Relaxed structures from a DFT study of these cases:
- atomic B on the Al/Rh-terminated RhAl(110) surface; 1.3 B atoms/nm²
- subsurface interstitial B under the Al/Rh-terminated RhAl(110) surface; 1.3 B atoms/nm²
- inward diffusion of B at the Al/Rh-terminated RhAl(110) surface; 1.3 B atoms/nm²
- outward diffusion of B at the Al/Rh-terminated RhAl(110) surface; 1.3 B atoms/nm²
- the transition state for diffusion of B into the Al/Rh-terminated RhAl(110) surface; 1.3 B atoms/nm²

They can include metastable forms, forms that only their symmetry keeps from distorting, and reference structures, such as a clean host or a free molecule. Many lattices were held, and may come from another functional. Learned potentials proposed many of the starting structures, and made any amorphous part.

A slab (36 Al, 1 B and 36 Rh atoms), relaxed in rev-vdW-DF2 with the first 24 atoms held:
73
Lattice="8.9631 0 0 -2.9877 8.4505 0 0 0 24.1" pbc="T T F"
Rh 4.482 0 5.5
Al 1.992 0.704 5.5
Rh -0.498 1.408 5.5
Al 5.975 2.113 5.5
Rh 3.486 2.817 5.5
Al 0.996 3.521 5.5
Rh -1.494 4.225 5.5
Al 4.979 4.929 5.5
Rh 2.49 5.634 5.5
Al 0 6.338 5.5
Rh -2.49 7.042 5.5
Al 3.984 7.746 5.5
Al 0 0 7.613
Rh 6.473 0.704 7.613
Al 3.984 1.408 7.613
Rh 1.494 2.113 7.613
Al -0.996 2.817 7.613
Rh 5.477 3.521 7.613
Al 2.988 4.225 7.613
Rh 0.498 4.929 7.613
Al -1.992 5.634 7.613
Rh 4.482 6.338 7.613
Al 1.992 7.042 7.613
Rh -0.498 7.746 7.613
Rh 4.483 -0.001 9.723
Al 1.993 0.702 9.703
Rh 8.462 1.406 9.721
Al 5.976 2.113 9.714
Rh 3.489 2.819 9.721
Al 0.995 3.523 9.703
Rh 7.468 4.226 9.723
Al 4.98 4.93 9.715
Rh 2.493 5.635 9.726
Al 0 6.338 9.709
Rh 6.471 7.041 9.726
Al 3.983 7.746 9.715
Rh 6.466 0.699 11.83
Al 3.987 1.409 11.84
Rh 1.494 2.113 11.795
Al 7.964 2.817 11.84
Rh 5.486 3.526 11.83
Al 2.99 4.228 11.841
Rh 0.498 4.928 11.812
Al -1.99 5.635 11.849
Rh 4.482 6.338 11.842
Al 1.991 7.041 11.849
Rh -0.497 7.748 11.812
Al 5.974 8.448 11.841
Al 1.979 0.741 13.93
Rh -0.498 1.409 13.896
Rh 3.487 2.817 13.896
Al 1.009 3.485 13.93
Rh -1.459 4.234 13.928
Rh 2.455 5.619 13.927
Al 0 6.338 13.941
Rh -2.454 7.057 13.926
Rh 1.46 8.442 13.928
Al 5.976 2.113 13.967
Al 4.979 4.93 13.973
Al 3.985 7.746 13.973
Rh 6.475 0.713 15.96
Rh 1.494 2.113 15.961
Rh 5.476 3.512 15.96
Rh 0.492 4.949 16.037
Rh 4.482 6.338 15.957
Rh -0.491 7.727 16.038
Al 8.937 0.007 16.178
Al 3.995 1.428 16.178
Al 7.956 2.798 16.178
Al 3.014 4.219 16.178
Al 6.886 5.6 16.175
Al 2.078 7.076 16.175
B 0.001 6.338 17.289

A slab (36 Al, 1 B and 36 Rh atoms), relaxed in rev-vdW-DF2 with the first 24 atoms held:
73
Lattice="8.9631 0 0 -2.9877 8.4505 0 0 0 24.1" pbc="T T F"
Rh 4.482 0 5.5
Al 1.992 0.704 5.5
Rh -0.498 1.408 5.5
Al 5.975 2.113 5.5
Rh 3.486 2.817 5.5
Al 0.996 3.521 5.5
Rh -1.494 4.225 5.5
Al 4.979 4.929 5.5
Rh 2.49 5.634 5.5
Al 0 6.338 5.5
Rh -2.49 7.042 5.5
Al 3.984 7.746 5.5
Al 0 0 7.613
Rh 6.473 0.704 7.613
Al 3.984 1.408 7.613
Rh 1.494 2.113 7.613
Al -0.996 2.817 7.613
Rh 5.477 3.521 7.613
Al 2.988 4.225 7.613
Rh 0.498 4.929 7.613
Al -1.992 5.634 7.613
Rh 4.482 6.338 7.613
Al 1.992 7.042 7.613
Rh -0.498 7.746 7.613
Al 1.992 0.705 9.718
Rh -0.494 1.408 9.725
Al 5.977 2.113 9.706
Rh 3.483 2.817 9.723
Al 0.996 3.52 9.716
Rh -1.494 4.226 9.722
Al 4.978 4.935 9.704
Rh 2.486 5.632 9.723
Al -0.001 6.338 9.717
Rh -2.486 7.044 9.726
Al 3.986 7.741 9.704
Rh 1.493 8.449 9.722
Rh 6.474 0.692 11.808
Al 3.979 1.407 11.829
Rh 1.498 2.114 11.844
Al -0.981 2.822 11.831
Rh 5.471 3.531 11.808
Al 2.983 4.227 11.838
Rh 0.492 4.929 11.831
Al -1.992 5.638 11.844
Rh 4.479 6.337 11.823
Al 1.99 7.037 11.837
Rh -0.492 7.747 11.841
Al -2.982 8.448 11.844
Al 6.093 2.157 13.833
Rh 4.462 0.027 13.934
Rh -0.493 1.395 13.91
Rh 3.487 2.783 13.938
Rh -1.497 4.241 13.917
Rh 2.474 5.627 13.899
Rh 6.464 7.038 13.91
Al 1.978 0.695 14.029
Al 0.989 3.518 13.997
Al 4.967 4.935 13.977
Al -0.003 6.346 13.996
Al 3.977 7.729 13.976
B 4.641 1.639 15.367
Rh 6.405 0.723 15.946
Rh 1.406 2.102 16.026
Rh 5.439 3.459 15.955
Rh 0.472 4.924 15.986
Rh 4.443 6.319 15.982
Rh -0.564 7.714 16.028
Al 7.939 2.813 16.217
Al 2.938 4.203 16.193
Al 6.94 5.63 16.191
Al 1.945 7.028 16.193
Al 5.932 8.428 16.178
Al 3.421 1.234 17.183

A slab (36 Al, 1 B and 36 Rh atoms), relaxed in rev-vdW-DF2 with the first 24 atoms held:
73
Lattice="8.9631 0 0 -2.9877 8.4505 0 0 0 24.1" pbc="T T F"
Rh 4.482 0 5.5
Al 1.992 0.704 5.5
Rh -0.498 1.408 5.5
Al 5.975 2.113 5.5
Rh 3.486 2.817 5.5
Al 0.996 3.521 5.5
Rh -1.494 4.225 5.5
Al 4.979 4.929 5.5
Rh 2.49 5.634 5.5
Al 0 6.338 5.5
Rh -2.49 7.042 5.5
Al 3.984 7.746 5.5
Al 0 0 7.613
Rh 6.473 0.704 7.613
Al 3.984 1.408 7.613
Rh 1.494 2.113 7.613
Al -0.996 2.817 7.613
Rh 5.477 3.521 7.613
Al 2.988 4.225 7.613
Rh 0.498 4.929 7.613
Al -1.992 5.634 7.613
Rh 4.482 6.338 7.613
Al 1.992 7.042 7.613
Rh -0.498 7.746 7.613
Rh 4.5 0.016 9.73
Al 2.01 0.71 9.74
Rh -0.481 1.398 9.733
Al 5.992 2.113 9.725
Rh 3.51 2.814 9.729
Al 1.009 3.486 9.667
Rh 7.431 4.215 9.678
Al 4.983 4.942 9.734
Rh 2.494 5.635 9.735
Al -0.012 6.375 9.666
Rh -2.49 7.054 9.744
Al 3.996 7.741 9.739
Rh 0.384 4.895 11.623
Al -0.977 2.793 11.845
Al 3.108 4.19 11.835
Al 2.053 7.138 11.834
Al 0.053 0.017 11.884
Rh 6.525 0.721 11.865
Al 4.028 1.421 11.901
Rh 1.539 2.143 11.853
Rh 5.532 3.528 11.857
Al 6.96 5.661 11.86
Rh 4.508 6.355 11.913
Rh -0.449 7.752 11.853
B 1.575 5.304 13.008
Rh -0.398 1.445 13.949
Rh -1.354 4.26 13.903
Rh 4.59 0.021 13.981
Al 6.081 2.152 14.042
Rh 3.598 2.861 13.974
Rh -2.385 7.091 13.96
Al 2.104 0.746 14.052
Al 1.093 3.451 14.135
Al 5.185 4.951 14.08
Al 0.026 6.438 14.138
Al 4.138 7.839 14.092
Rh 2.832 5.738 14.295
Rh 6.598 0.772 16.062
Rh 1.646 2.147 16.094
Rh 5.629 3.554 16.053
Rh 0.659 4.968 16.072
Rh -0.374 7.816 16.093
Al 0.137 0.088 16.241
Rh 4.73 6.413 16.167
Al 4.126 1.462 16.279
Al -0.856 2.874 16.264
Al -1.804 5.641 16.253
Al 3.166 4.238 16.402
Al 2.129 7.125 16.383

A slab (36 Al, 1 B and 36 Rh atoms), relaxed in rev-vdW-DF2 with the first 24 atoms held:
73
Lattice="8.9631 0 0 -2.9877 8.4505 0 0 0 24.1" pbc="T T F"
Rh 4.482 0 5.5
Al 1.992 0.704 5.5
Rh -0.498 1.408 5.5
Al 5.975 2.113 5.5
Rh 3.486 2.817 5.5
Al 0.996 3.521 5.5
Rh -1.494 4.225 5.5
Al 4.979 4.929 5.5
Rh 2.49 5.634 5.5
Al 0 6.338 5.5
Rh -2.49 7.042 5.5
Al 3.984 7.746 5.5
Al 0 0 7.613
Rh 6.473 0.704 7.613
Al 3.984 1.408 7.613
Rh 1.494 2.113 7.613
Al -0.996 2.817 7.613
Rh 5.477 3.521 7.613
Al 2.988 4.225 7.613
Rh 0.498 4.929 7.613
Al -1.992 5.634 7.613
Rh 4.482 6.338 7.613
Al 1.992 7.042 7.613
Rh -0.498 7.746 7.613
Rh 4.472 0.023 9.702
Al 1.977 0.697 9.711
Rh -0.498 1.408 9.729
Al 5.99 2.119 9.71
Rh 3.496 2.794 9.702
Al 1 3.501 9.715
Rh -1.477 4.23 9.738
Al 4.996 4.912 9.714
Rh 2.49 5.633 9.747
Al -0.017 6.356 9.714
Rh 6.457 7.037 9.738
Al 3.98 7.766 9.715
Rh 5.545 3.506 11.849
Rh 0.517 4.942 11.835
B 2.489 5.633 11.818
Rh 4.462 6.325 11.835
Rh -0.565 7.761 11.849
Rh 6.506 0.757 11.851
Al 3.984 1.408 11.895
Rh 1.462 2.059 11.851
Al -0.958 2.828 11.87
Al 3.145 3.798 11.909
Al -1.992 5.634 11.864
Al 1.836 7.469 11.909
Al 5.937 8.439 11.87
Rh -0.498 1.408 13.944
Rh -1.473 4.234 13.923
Rh 2.49 5.633 13.864
Rh 6.453 7.033 13.923
Rh 4.468 0.043 14.037
Al 1.964 0.69 14.048
Al 6.003 2.127 14.048
Rh 3.5 2.773 14.037
Al 1.001 3.499 14.035
Al 4.998 4.907 14.03
Al -0.018 6.36 14.03
Al 3.979 7.768 14.035
Rh 6.479 0.71 16.036
Rh 1.488 2.107 16.036
Rh 5.49 3.526 16.031
Rh 0.519 4.941 15.993
Rh 4.461 6.326 15.993
Rh -0.511 7.741 16.03
Al -0.988 2.829 16.227
Al -1.992 5.634 16.223
Al 5.968 8.438 16.227
Al 3.984 1.408 16.329
Al 2.989 4.221 16.263
Al 1.991 7.047 16.263

A slab (36 Al, 1 B and 36 Rh atoms), relaxed in rev-vdW-DF2 with the first 24 atoms held:
73
Lattice="8.9631 0 0 -2.9877 8.4505 0 0 0 24.1" pbc="T T F"
Rh 4.482 0 5.5
Al 1.992 0.704 5.5
Rh -0.498 1.408 5.5
Al 5.975 2.113 5.5
Rh 3.486 2.817 5.5
Al 0.996 3.521 5.5
Rh -1.494 4.225 5.5
Al 4.979 4.929 5.5
Rh 2.49 5.634 5.5
Al 0 6.338 5.5
Rh -2.49 7.042 5.5
Al 3.984 7.746 5.5
Al 0 0 7.613
Rh 6.473 0.704 7.613
Al 3.984 1.408 7.613
Rh 1.494 2.113 7.613
Al -0.996 2.817 7.613
Rh 5.477 3.521 7.613
Al 2.988 4.225 7.613
Rh 0.498 4.929 7.613
Al -1.992 5.634 7.613
Rh 4.482 6.338 7.613
Al 1.992 7.042 7.613
Rh -0.498 7.746 7.613
Al 2.002 0.711 9.713
Rh 8.464 1.394 9.73
Rh 3.488 2.832 9.731
Al 0.986 3.516 9.713
Rh 7.456 4.233 9.732
Al 4.965 4.975 9.665
Rh 2.471 5.626 9.723
Al 0 6.338 9.717
Rh -2.471 7.05 9.723
Al 4 7.699 9.66
Rh 1.506 8.443 9.731
Al 5.975 2.113 9.762
Rh 6.57 0.439 11.786
Al 3.929 1.397 11.817
Rh 1.493 2.114 11.844
Al -0.945 2.833 11.819
Rh 5.384 3.782 11.795
Rh 0.481 4.93 11.846
Rh -0.48 7.749 11.846
Al 2.932 4.254 11.871
Al -1.973 5.691 11.873
Rh 4.483 6.337 11.854
Al 1.973 6.986 11.872
Al -2.931 8.425 11.87
B 5.975 2.107 12.413
Rh 4.535 0.033 13.912
Rh 8.411 1.399 13.915
Rh 3.535 2.834 13.918
Rh 7.42 4.204 13.917
Al 2.004 0.721 14.005
Al 0.983 3.51 14.006
Rh 2.481 5.63 13.956
Al 0.001 6.342 14.014
Rh -2.48 7.053 13.956
Al 4.972 4.961 14.095
Al 3.992 7.721 14.093
Al 5.975 2.121 14.52
Rh 1.493 2.115 15.984
Rh 0.473 4.914 15.992
Rh -0.471 7.769 15.991
Rh 4.482 6.342 16.076
Al 0.038 0.002 16.24
Rh 6.507 0.606 16.212
Rh 5.443 3.629 16.215
Al 2.95 4.23 16.239
Al -1.971 5.675 16.233
Al 1.973 7.009 16.231
Al 3.966 1.421 16.306
Al -0.978 2.811 16.307

A slab (36 Al, 1 B and 36 Rh atoms), relaxed in rev-vdW-DF2 with the first 24 atoms held:
73
Lattice="8.9631 0 0 -2.9877 8.4505 0 0 0 24.1" pbc="T T F"
Rh 4.482 0 5.5
Al 1.992 0.704 5.5
Rh -0.498 1.408 5.5
Al 5.975 2.113 5.5
Rh 3.486 2.817 5.5
Al 0.996 3.521 5.5
Rh -1.494 4.225 5.5
Al 4.979 4.929 5.5
Rh 2.49 5.634 5.5
Al 0 6.338 5.5
Rh -2.49 7.042 5.5
Al 3.984 7.746 5.5
Al 0 0 7.613
Rh 6.473 0.704 7.613
Al 3.984 1.408 7.613
Rh 1.494 2.113 7.613
Al -0.996 2.817 7.613
Rh 5.477 3.521 7.613
Al 2.988 4.225 7.613
Rh 0.498 4.929 7.613
Al -1.992 5.634 7.613
Rh 4.482 6.338 7.613
Al 1.992 7.042 7.613
Rh -0.498 7.746 7.613
Al 1.994 0.704 9.715
Rh -0.497 1.409 9.716
Al 5.969 2.117 9.71
Rh 3.485 2.816 9.727
Al 0.999 3.52 9.714
Rh -1.495 4.233 9.719
Al 4.978 4.928 9.711
Rh 2.492 5.631 9.725
Al 0.005 6.335 9.715
Rh -2.487 7.04 9.721
Al 3.983 7.745 9.71
Rh 1.492 8.448 9.724
Rh 6.471 0.711 11.808
Al 3.981 1.408 11.847
Rh 1.49 2.109 11.83
Al 7.954 2.84 11.797
Rh 5.465 3.532 11.836
Rh 0.509 4.923 11.836
Rh 4.488 6.335 11.826
Al 1.995 7.034 11.841
Rh -0.49 7.736 11.828
Al -2.979 8.442 11.82
Al 2.987 4.22 11.853
Al -1.991 5.645 11.851
Rh 8.441 1.416 13.848
Rh 3.45 2.803 13.941
Rh -1.486 4.229 13.893
Rh 2.525 5.62 13.933
Rh -2.459 7.097 13.942
Al 3.956 7.723 13.915
Rh 1.513 8.445 13.904
Al 2.037 0.659 13.978
Al 5.953 2.133 13.958
Al 1.002 3.463 14.018
Al 4.998 4.962 14.018
Al 0.032 6.303 13.981
B 8.491 0.122 15.486
Rh 6.503 0.725 15.934
Rh 1.254 1.724 16.024
Rh 5.451 3.519 15.976
Rh 0.57 4.844 15.981
Rh 4.648 6.53 16.021
Rh -0.319 7.639 16.023
Al 3.939 1.397 16.16
Al 7.936 2.845 16.176
Al 3.019 4.222 16.176
Al -1.914 5.548 16.156
Al 2.1 7.011 16.221
Al -2.411 7.983 17.276

A slab (36 Al, 1 B and 36 Rh atoms), relaxed in rev-vdW-DF2 with the first 24 atoms held:
73
Lattice="8.9631 0 0 -2.9877 8.4505 0 0 0 24.1" pbc="T T F"
Rh 4.482 0 5.5
Al 1.992 0.704 5.5
Rh -0.498 1.408 5.5
Al 5.975 2.113 5.5
Rh 3.486 2.817 5.5
Al 0.996 3.521 5.5
Rh -1.494 4.225 5.5
Al 4.979 4.929 5.5
Rh 2.49 5.634 5.5
Al 0 6.338 5.5
Rh -2.49 7.042 5.5
Al 3.984 7.746 5.5
Al 0 0 7.613
Rh 6.473 0.704 7.613
Al 3.984 1.408 7.613
Rh 1.494 2.113 7.613
Al -0.996 2.817 7.613
Rh 5.477 3.521 7.613
Al 2.988 4.225 7.613
Rh 0.498 4.929 7.613
Al -1.992 5.634 7.613
Rh 4.482 6.338 7.613
Al 1.992 7.042 7.613
Rh -0.498 7.746 7.613
Rh 4.482 0 9.717
Al 1.989 0.703 9.713
Rh -0.498 1.408 9.723
Al 5.977 2.112 9.712
Rh 3.482 2.819 9.72
Al 0.993 3.52 9.713
Rh -1.494 4.225 9.72
Al 4.982 4.93 9.713
Rh 2.493 5.632 9.72
Al -0.002 6.338 9.712
Rh -2.489 7.043 9.723
Al 3.986 7.748 9.713
Rh 6.473 0.703 11.82
Al 3.977 1.423 11.82
Rh 1.481 2.109 11.825
Al 7.961 2.812 11.846
Rh 5.48 3.524 11.816
Al 2.988 4.225 11.85
Rh 0.496 4.927 11.817
Al -1.985 5.639 11.846
Rh 4.494 6.341 11.826
Al 1.998 7.028 11.819
Rh -0.498 7.748 11.82
Al 0 0 11.855
Rh 4.482 0 13.841
Rh 8.433 1.398 13.934
Rh 3.483 2.818 13.888
Rh -1.494 4.225 13.901
Rh 2.492 5.634 13.888
Rh -2.457 7.054 13.933
Al 1.994 0.729 13.982
Al 5.954 2.124 13.981
Al 0.991 3.519 13.96
Al 4.985 4.932 13.96
Al 0.02 6.328 13.981
Al 3.981 7.724 13.982
B 4.476 0.017 15.979
Rh 6.35 0.654 15.982
Rh 1.432 2.117 15.979
Rh 5.504 3.552 15.978
Rh 0.47 4.9 15.975
Rh 4.544 6.337 15.977
Rh -0.375 7.802 15.982
Al 2.987 4.228 16.057
Al 0 0.002 16.176
Al 7.938 2.812 16.19
Al -1.962 5.639 16.19
Al 2.164 6.595 16.639
Al 3.806 1.875 16.684

A slab (36 Al, 1 B and 36 Rh atoms), relaxed in rev-vdW-DF2 with the first 24 atoms held:
73
Lattice="8.9631 0 0 -2.9877 8.4505 0 0 0 24.1" pbc="T T F"
Rh 4.482 0 5.5
Al 1.992 0.704 5.5
Rh -0.498 1.408 5.5
Al 5.975 2.113 5.5
Rh 3.486 2.817 5.5
Al 0.996 3.521 5.5
Rh -1.494 4.225 5.5
Al 4.979 4.929 5.5
Rh 2.49 5.634 5.5
Al 0 6.338 5.5
Rh -2.49 7.042 5.5
Al 3.984 7.746 5.5
Al 0 0 7.613
Rh 6.473 0.704 7.613
Al 3.984 1.408 7.613
Rh 1.494 2.113 7.613
Al -0.996 2.817 7.613
Rh 5.477 3.521 7.613
Al 2.988 4.225 7.613
Rh 0.498 4.929 7.613
Al -1.992 5.634 7.613
Rh 4.482 6.338 7.613
Al 1.992 7.042 7.613
Rh -0.498 7.746 7.613
Al 1.99 0.704 9.712
Rh -0.498 1.409 9.723
Al 5.978 2.114 9.713
Rh 3.486 2.817 9.717
Al 0.993 3.52 9.713
Rh -1.494 4.224 9.723
Al 4.981 4.929 9.712
Rh 2.486 5.636 9.72
Al -0.003 6.337 9.713
Rh -2.49 7.042 9.72
Al 3.986 7.747 9.713
Rh 1.497 8.448 9.72
Al 0.007 0.006 11.847
Rh 6.486 0.707 11.825
Al 3.989 1.394 11.819
Rh 1.495 2.115 11.82
Rh 5.476 3.519 11.82
Al 2.982 4.239 11.818
Rh 0.485 4.927 11.825
Al 6.965 5.628 11.846
Rh 4.484 6.341 11.816
Rh -0.501 7.743 11.816
Al -0.996 2.817 11.854
Al 1.992 7.042 11.853
Rh 3.485 2.817 13.843
Rh 4.483 0.001 13.892
Rh -0.467 1.42 13.934
Rh 7.438 4.214 13.934
Rh 2.488 5.633 13.892
Rh -2.49 7.042 13.901
Al 2.012 0.694 13.98
Al 5.972 2.09 13.981
Al 0.999 3.544 13.982
Al 4.959 4.94 13.98
Al -0.005 6.334 13.96
Al 3.988 7.75 13.96
Rh 6.536 0.703 15.979
Rh 1.619 2.166 15.982
B 3.485 2.817 15.984
Rh 5.352 3.467 15.981
Rh 0.433 4.932 15.979
Rh 4.509 6.37 15.976
Rh -0.527 7.715 15.977
Al 1.991 7.043 16.055
Al 0.031 0.008 16.192
Al -0.996 2.817 16.178
Al 6.939 5.627 16.192
Al 4.159 0.949 16.661
Al 2.811 4.686 16.66

A slab (36 Al, 1 B and 36 Rh atoms), relaxed in rev-vdW-DF2 with the first 24 atoms held:
73
Lattice="8.9631 0 0 -2.9877 8.4505 0 0 0 24.1" pbc="T T F"
Rh 4.482 0 5.5
Al 1.992 0.704 5.5
Rh -0.498 1.408 5.5
Al 5.975 2.113 5.5
Rh 3.486 2.817 5.5
Al 0.996 3.521 5.5
Rh -1.494 4.225 5.5
Al 4.979 4.929 5.5
Rh 2.49 5.634 5.5
Al 0 6.338 5.5
Rh -2.49 7.042 5.5
Al 3.984 7.746 5.5
Al 0 0 7.613
Rh 6.473 0.704 7.613
Al 3.984 1.408 7.613
Rh 1.494 2.113 7.613
Al -0.996 2.817 7.613
Rh 5.477 3.521 7.613
Al 2.988 4.225 7.613
Rh 0.498 4.929 7.613
Al -1.992 5.634 7.613
Rh 4.482 6.338 7.613
Al 1.992 7.042 7.613
Rh -0.498 7.746 7.613
Rh 4.484 0.005 9.717
Al 1.989 0.705 9.713
Rh -0.498 1.409 9.723
Al 5.978 2.116 9.714
Rh 3.486 2.817 9.72
Al 0.993 3.518 9.714
Rh -1.494 4.225 9.723
Al 4.982 4.929 9.713
Rh 2.488 5.629 9.717
Al -0.004 6.337 9.713
Rh -2.49 7.042 9.72
Al 3.988 7.748 9.713
Al 0.005 0.006 11.848
Rh 6.487 0.713 11.828
Al 3.981 1.418 11.836
Rh 1.489 2.112 11.825
Rh 5.483 3.522 11.825
Al 2.991 4.217 11.836
Rh 0.485 4.921 11.828
Al 6.967 5.628 11.848
Rh 4.483 6.338 11.815
Al 1.992 7.042 11.797
Rh -0.499 7.747 11.814
Al -0.996 2.817 11.856
Rh -0.448 1.435 13.947
Rh 3.486 2.817 13.882
Rh 7.421 4.2 13.946
Rh 2.479 5.658 13.859
Al -0.017 6.327 13.942
Rh -2.489 7.043 13.894
Al 4.003 7.759 13.943
Rh 1.506 8.428 13.86
Al 2.009 0.714 14.001
Al 5.961 2.112 14.004
Al 1.011 3.524 14.004
Al 4.964 4.921 14.001
Rh 6.559 0.692 15.957
Rh 0.413 4.943 15.957
Rh 4.521 6.411 15.956
Rh -0.536 7.675 15.955
Al 4.112 1.048 16.103
Rh 1.696 2.187 16.088
Rh 5.276 3.448 16.088
Al 2.86 4.587 16.103
Al 0.066 0.05 16.201
Al -0.996 2.818 16.192
Al 6.906 5.586 16.2
Al 1.992 7.043 16.166
B 3.486 2.818 16.925

A slab (36 Al, 1 B and 36 Rh atoms), relaxed in rev-vdW-DF2 with the first 24 atoms held:
73
Lattice="8.9631 0 0 -2.9877 8.4505 0 0 0 24.1" pbc="T T F"
Rh 4.482 0 5.5
Al 1.992 0.704 5.5
Rh -0.498 1.408 5.5
Al 5.975 2.113 5.5
Rh 3.486 2.817 5.5
Al 0.996 3.521 5.5
Rh -1.494 4.225 5.5
Al 4.979 4.929 5.5
Rh 2.49 5.634 5.5
Al 0 6.338 5.5
Rh -2.49 7.042 5.5
Al 3.984 7.746 5.5
Al 0 0 7.613
Rh 6.473 0.704 7.613
Al 3.984 1.408 7.613
Rh 1.494 2.113 7.613
Al -0.996 2.817 7.613
Rh 5.477 3.521 7.613
Al 2.988 4.225 7.613
Rh 0.498 4.929 7.613
Al -1.992 5.634 7.613
Rh 4.482 6.338 7.613
Al 1.992 7.042 7.613
Rh -0.498 7.746 7.613
Al 2.02 0.712 9.688
Rh 8.446 1.43 9.699
Al 5.954 2.122 9.716
Rh 3.473 2.817 9.738
Al 0.988 3.53 9.72
Rh 7.455 4.22 9.735
Al 4.97 4.911 9.716
Rh 2.486 5.632 9.746
Al 0.002 6.328 9.721
Rh 6.474 7.014 9.699
Al 3.976 7.743 9.697
Rh 1.493 8.448 9.747
Al 0.206 0.071 11.614
Rh 6.444 0.692 11.833
Rh 1.474 2.14 11.847
Rh 4.457 6.331 11.834
Al 3.95 1.401 11.884
Al 7.926 2.823 11.866
Rh 5.43 3.506 11.863
Al 2.961 4.226 11.886
Rh 0.459 4.916 11.852
Al 6.947 5.603 11.868
Al 1.966 7.018 11.909
Rh -0.494 7.714 11.85
B 4.768 8.027 12.994
Rh 8.336 1.329 13.917
Rh 3.394 2.789 13.95
Rh 6.328 7.03 13.915
Al 1.9 0.684 14.02
Al 0.892 3.488 14.028
Rh 7.367 4.191 13.952
Rh 2.386 5.564 13.968
Al -0.087 6.298 14.041
Rh 1.365 8.436 13.964
Al 5.866 2.069 14.103
Al 4.871 4.902 14.105
Al 3.605 7.614 14.592
Rh 1.314 2.047 16.003
Rh 0.357 4.883 16.034
Rh -0.682 7.693 16.012
Rh 5.34 3.474 16.075
Rh 6.266 0.754 16.26
Al 3.788 1.375 16.262
Al 7.83 2.8 16.287
Al 2.819 4.129 16.27
Al 6.858 5.572 16.285
Rh 4.356 6.178 16.263
Al 1.758 6.982 16.447
Al 5.807 8.393 16.367
